At the r²SCAN level, half-Heusler LaAuPb shows a density ρ of 10.30 g/cm³, an atomisation energy per atom of 4.27 eV atom⁻¹ and a DOS at the Fermi level of 0.009 per eV per atom. According to r²SCAN, Hf$_2$TaMoMn$_5$ [R$\bar{3}$m] has a modulus of rigidity of 80 GPa and a Young's modulus of elasticity of 196 GPa.